formula, space group, case, functional, remark, result
(2×1) phase of H-covered Si(001), -, "reaction H* + H* → H2(g) (recombinative desorption) at neighbouring atoms of two dimers in one row (Ge-H and Ge-H), 2.36 nm² cell", r2SCAN+rVV10, not checked against measurements, "reaction energy (to the separated products) 1.72 eV; reaction energy (to the adsorbed products, before desorption) 1.66 eV; desorption energy of the gaseous product 0.05 eV"
Si(110) with H termination away from the reaction site, -, "reaction BH3(g) → BH2* + H* (dissociative adsorption) at two bonded surface atoms (bare Si and bare Si), 1.25 nm² cell", HSE06-D3(BJ)//r2SCAN+rVV10, r2SCAN+rVV10 missed its lab check on barriers; a higher saddle may lie on the way; the saddle covers only a later part of the step, activation barrier (from the start of the path) 0.02 eV; transition-state energy (relative to the separated reactants) -1.89 eV; reverse barrier 0.29 eV
gas-phase dissociative electron attachment e⁻ + BCl2(dmae) → BCl(dmae) + Cl⁻, -, dmae: 2-dimethylaminoethoxo, r2SCAN-D4//ωB97X-D3(BJ), not checked against measurements, thermochemical threshold energy at 0 K 1.40 eV
am-InGaZnO4, -, "O atom (bonded to 4 Zn; 3.01 Å from the defect) at an O vacancy (charge +2; the missing O was bonded to 3 In and 1 Zn; nearest metals In at 2.2 Å, In at 2.4 Å, Zn at 2.5 Å, In at 2.5 Å and Zn at 3.1 Å)", LAK on r2SCAN geometries, such values missed their lab check; a learned potential made the glass, quadrupole coupling C_Q of ¹⁷O 3.04 MHz
the reaction CCHCHCHCC* → CCHCHCHC* + C* on Al/Sc-terminated Al3Sc(111), -, -, harmonic transition-state theory on RPBE//rev-vdW-DF2, -, log10 of the forward rate constant in s⁻¹ (200 °C) 3.0; log10 of the forward rate constant in s⁻¹ (300 °C) 4.7; log10 of the forward rate constant in s⁻¹ (400 °C) 5.9
the reaction NbI5(g) + 17/3 SiH4(g) → NbSi2(s) + 2/3 SiHI3(g) + 3 SiH3I(g) + 13/2 H2(g), -, -, RPBE//rev-vdW-DF2, "this method missed its lab check, putting depositions too far uphill", electronic reaction energy -1.58 eV; reaction free energy with each gas at 1 bar (200 °C) -3.64 eV; reaction free energy with each gas at 1 bar (300 °C) -4.02 eV; reaction free energy with each gas at 1 bar (400 °C) -4.42 eV
first transition state in the aqueous cleavage of the Si-O bond of Si(OH)3-OGe(OH)3 (a cluster model of SiGe's oxide) by HF with H3O⁺, -, "3 further explicit waters, etchant at 1 mol/L, its parts already together, associative path; at this point: Si-F forms and H transfer", B3LYP-D4/C-PCM, -, Si-O distance (bond to the leaving group) 1.643 Å; magnitude of the imaginary frequency 181 cm-1; Si-F distance (forming bond) 2.078 Å; angle between the forming bond and the bond to the leaving group 86 degrees
bcc vanadium, -, -, PBEsol + Boltzmann transport with electron-phonon scattering, the same calculation in r2SCAN missed its lab check on Hall coefficients for a constant mean free path; the mean free path is too short for Boltzmann transport to be reliable, ordinary weak-field Hall coefficient at 295 K (negative if electron-like) 0.661 ×10⁻¹⁰ m³/C; phonon-limited Hall mobility at 295 K 2.9 cm²/(V s)
Cu_Ta in a-Ta40W35Si25, -, mean over sites, PBEsol on r2SCAN geometries, not checked against measurements; a learned potential made the glass; only 2 sites gave a value, substitution energy (against bulk Cu and bulk Ta) 1.00 eV
monoclinic hafnium oxide, No. 14, "P atom occupying an O lattice site, on the O site with 3 Hf neighbours at a mean 2.08 Å, net spin 1 μB at charge 0 and 0 μB at charge -1", HSE06, "one charge is never the lowest (negative U); such barriers missed their lab check, and real ones can be far lower", classical capture barrier from the configuration-coordinate curves (electron capture at charge 0) 0.57 eV; Marcus capture barrier (electron capture at charge 0) 0.59 eV
a-SiO2 (4.1 OH/nm²), -, "reaction OH* + Hhfac → hfac* + H2O (Hhfac = hexafluoroacetylacetone (enol)), 1.45 nm² cell, gas at 10 Pa", transition-state theory on optB88-vdW//r2SCAN+rVV10, r2SCAN+rVV10 missed its lab check on sticking probabilities; one patch of a glass that a learned potential made; the slab has a lower form, Arrhenius activation energy of the reaction from the adsorbed state (250 °C) 1.11 eV; log10 of the rate constant of the reaction from the adsorbed state in s⁻¹ (250 °C) 0.0; log10 of the reverse rate constant in s⁻¹ (250 °C) 4.1; log10 of the reaction probability per collision (250 °C) -9.0
single Mo adatom on W(110) with Ga in a quarter of its top layer, -, -, RPBE, the same calculation in r2SCAN+rVV10 missed its lab check on metal adatoms; the added element's arrangement is assumed, adsorption energy from the free atom (negative if bound) -4.595 eV
coherently strained Rh on Fe(100), -, -, PBEsol, the same calculation in r2SCAN+rVV10 missed its lab check on wetting, "energy per atom to add monolayer 1 from the unstrained bulk metal (negative if it wets) -0.29 eV; energy per atom to add monolayer 2 from the unstrained bulk metal 0.35 eV; energy per atom to add monolayer 3 from the unstrained bulk metal -0.03 eV; change in surface energy from the first monolayer, against the bulk metal -0.59 J/m²; binding energy per atom of the first monolayer against free atoms (positive if bound) 6.96 eV; energy per atom to bury the first monolayer under the substrate's top layer 0.32 eV"
amorphous phase of In-Ga-Zn-O with 2:3:1 cation stoichiometry, -, "O atom (bonded to 1 In and 2 Ga; 2.95 Å from the defect) at an O vacancy holding one H (charge -1; as H on metal; the missing O was bonded to 1 In, 2 Ga and 1 Zn; nearest metals Zn at 1.5 Å, Ga at 1.8 Å, Ga at 2.1 Å, Zn at 2.6 Å and In at 3.6 Å)", HSE06 on r2SCAN geometries, "such values missed their lab check; a learned potential made the glass; metals trap two of the electrons, and in HSE06 such forms are almost never as stable as charge +1", quadrupole coupling C_Q of ¹⁷O 3.35 MHz
hydroxylated m-ZrO2(-111) with 4.5 × 10¹⁴ bridging OH/cm², -, "reaction O-H* + MoO2Cl2 → O-MoO2Cl* + HCl, 1.33 nm² cell", HSE06-D3(BJ)//r2SCAN+rVV10, r2SCAN+rVV10 missed its lab check on barriers; a higher saddle may lie on the way; the saddle covers only part of the step, transition-state energy (relative to the separated reactants) -2.33 eV
"indium interstitial in hydrogenated SiCN glass, 39 at.% hydrogen", -, "charge +2, mean over cells' lowest sites", r²SCAN, the glass is a bond-switching model; charge or spin leaves the guest in some cells, Bader charge of In 0.97 e; net spin moment 1 μB
gas-phase reaction AlEt3 + NH3 → AlEt2(NH2) + C2H6, -, -, r2SCAN-D4//PBE0-D3(BJ), not checked against measurements; the barrier from the reactants' complex may be much higher, "activation enthalpy at 298 K (one step, from separated reactants) -8.1 kJ/mol"
"bare NiSi(010), in the setting Pnma, whose b is the shortest axis", -, "C atom (bonded to 2 H, C and S) of intact adsorbed EtSH, coverage 0.89 per nm²", PBEsol ΔSCF on r2SCAN+rVV10 geometries, "its lab check passed, but had no case like this; the thin slab distorts; the surface is metastable, as it has a lower form; at best metastable, as a reacted form is lower", "core-level C 1s binding energy (from the Fermi level, calibrated to one measured line) 285.52 eV"
the gas-phase dissociative ionization e⁻ + SiHFClI → SiHFCl + I⁺ + 2 e⁻, -, -, CCSD(T)//ωB97X-D3(BJ), not checked against measurements, thermochemical threshold energy at 0 K 13.48 eV
amorphous InGaO_x (In/Ga = 2/1), -, "O atom (bonded to 4 In; 3.23 Å from the defect) at an O vacancy holding one H (charge -1; as H on metal; the missing O was bonded to 2 In and 1 Ga; nearest metals In at 1.8 Å, In at 2.2 Å, Ga at 2.9 Å, Ga at 3.2 Å and Ga at 3.2 Å)", r²SCAN, "not checked against measurements; a learned potential made the glass; it may ionize in a larger cell; metals trap two of the electrons, and in HSE06 such forms are almost never as stable as charge +1; without the cell's charged background, about 0.2 eV higher per unit of positive charge; with the core hole its sign may differ", initial-state O 1s binding-energy shift (relative to its element's mean in the defect-free film) -0.11 eV; initial-state O 1s binding-energy shift (relative to the same atom without the defect) -0.04 eV
(0001) surface of β-Si3N4 terminated by OH (6.0 nm⁻²) and NH (6.0 nm⁻²), -, "etch step (*N)2(*NH)Si(OH) + HF(g) + NH3(g) → (*N)(*NH)SiF(OH) + *NH + NH3(g) (HF breaking the Si-N back bond (to *N), with NH3 as the proton's relay), 1.50 nm² cell", HSE06-D3(BJ)//r2SCAN+rVV10, "one edge is a state of the slab's back; the surface is metastable, as it has a lower form", "calculated gap of the thin slab with its surface states (before the step) 5.02 eV; highest occupied level of the slab (before the step, relative to vacuum) -7.26 eV; lowest unoccupied level of the slab (before the step, relative to vacuum) -2.24 eV; calculated gap of the thin slab with its surface states (after the step, with any gaseous product gone) 5.01 eV; highest occupied level of the slab (after the step, with any gaseous product gone, relative to vacuum) -7.05 eV; lowest unoccupied level of the slab (after the step, with any gaseous product gone, relative to vacuum) -2.04 eV"
wurtzite-structure AlN containing 16.7 at.% calcium and 16.7 at.% hafnium relative to total cations, -, "(0001) film at 0% biaxial strain, one quasi-random Al32Ca8Hf8N48 cell", r2SCAN+rVV10, this method missed its lab check, optical permittivity perpendicular to c 4.95; optical permittivity along c 5.12
a-TiO2 (4.1 OH/nm²), -, "reaction O-H* + Ti(NMe2)4 → O-Ti(NMe2)3* + HNMe2 (Ti(NMe2)4 = tetrakis(dimethylamido)titanium), 1.46 nm² cell, gas at 10 Pa", transition-state theory on rev-vdW-DF2//r2SCAN+rVV10, this method missed its lab check on sticking probabilities; an upper limit; no saddle was found; one patch of a glass that a learned potential made, "log10 of the net rate per site in s⁻¹, ignoring competing reactions (150 °C) 4.2; log10 of the net rate per site in s⁻¹, ignoring competing reactions (250 °C) 4.2; log10 of the net rate per site in s⁻¹, ignoring competing reactions (350 °C) 4.1; log10 of the net rate per site in s⁻¹, ignoring competing reactions (450 °C) 4.1"
gas-phase ion-pair formation e⁻ + PGMEA → CH3OCH2CH(O)CH3⁻ + CH3CO⁺ + e⁻, -, parent molecule: 1-methoxy-2-propyl acetate, r2SCAN-D4//ωB97X-D3(BJ), not checked against measurements, thermochemical threshold energy at 0 K 9.23 eV